{"compound": "InAlGaLi3O6", "space_group": "Cm", "method": "PBE+D3(BJ)", "energy of mixing from Li3GaAl2O6 and Li3GaIn2O6 in the C2/m structure [meV/atom]": 22.37}